{"formula": "CuSbSe3", "sg": "Cmc21", "xc": "r2SCAN+rVV10", "Bader partial charge averaged over Cu sites [e]": 0.48, "Bader partial charge averaged over Sb sites [e]": 1.10, "Bader partial charge averaged over Se sites [e]": -0.53}
{"formula": "Sr2CaGaO", "sg": "P4/mmm", "xc": "r2SCAN+rVV10", "Bader partial charge averaged over Sr sites [e]": 1.29, "Bader partial charge averaged over Ca sites [e]": 1.31, "Bader partial charge averaged over Ga sites [e]": -2.32, "Bader partial charge averaged over O sites [e]": -1.56}
{"formula": "C15H6BrF4N", "sg": "P-1", "xc": "r2SCAN+rVV10", "Bader partial charge averaged over C sites [e]": 0.23, "Bader partial charge averaged over H sites [e]": 0.08, "Bader partial charge averaged over N sites [e]": -1.28, "Bader partial charge averaged over Br sites [e]": 0.08, "Bader partial charge averaged over F sites [e]": -0.68}
{"formula": "Mg2PaN3", "sg": "Immm", "xc": "r2SCAN", "Bader partial charge averaged over Mg sites [e]": 1.71, "Bader partial charge averaged over Pa sites [e]": 2.50, "Bader partial charge averaged over N sites [e]": -1.97}
{"formula": "Mg2Rh3Ge", "sg": "P-3m1", "xc": "r2SCAN", "Bader partial charge averaged over Mg sites [e]": 1.60, "Bader partial charge averaged over Rh sites [e]": -1.14, "Bader partial charge averaged over Ge sites [e]": 0.22}
{"formula": "IrAu3Zn6", "sg": "P21/m", "xc": "r2SCAN", "Bader partial charge averaged over Ir sites [e]": -0.99, "Bader partial charge averaged over Au sites [e]": -0.62, "Bader partial charge averaged over Zn sites [e]": 0.48}
{"formula": "CdMn2(P2O7)2", "sg": "P-1", "xc": "r2SCAN+U", "Bader partial charge averaged over Cd sites [e]": 1.46, "Bader partial charge averaged over Mn sites [e]": 1.97, "Bader partial charge averaged over P sites [e]": 3.90, "Bader partial charge averaged over O sites [e]": -1.50}
{"formula": "Y2Rh5Zn5", "sg": "Pmmm", "xc": "r2SCAN", "Bader partial charge averaged over Y sites [e]": 1.81, "Bader partial charge averaged over Rh sites [e]": -0.80, "Bader partial charge averaged over Zn sites [e]": 0.08}
{"formula": "Y4CoNi3", "sg": "Pmm2", "xc": "r2SCAN", "Bader partial charge averaged over Y sites [e]": 1.49, "Bader partial charge averaged over Co sites [e]": -1.43, "Bader partial charge averaged over Ni sites [e]": -1.51}
{"formula": "Mg2Zn15Al2", "sg": "R-3m", "xc": "r2SCAN", "Bader partial charge averaged over Mg sites [e]": 1.60, "Bader partial charge averaged over Zn sites [e]": -0.29, "Bader partial charge averaged over Al sites [e]": 0.56}
{"formula": "ZrAsSe", "sg": "Immm", "xc": "r2SCAN", "Bader partial charge averaged over Zr sites [e]": 1.83, "Bader partial charge averaged over As sites [e]": -0.83, "Bader partial charge averaged over Se sites [e]": -1.01}
{"formula": "Y2Cu4InGe3", "sg": "P-4m2", "xc": "r2SCAN", "Bader partial charge averaged over Y sites [e]": 1.73, "Bader partial charge averaged over Cu sites [e]": -0.38, "Bader partial charge averaged over In sites [e]": 0.11, "Bader partial charge averaged over Ge sites [e]": -0.68}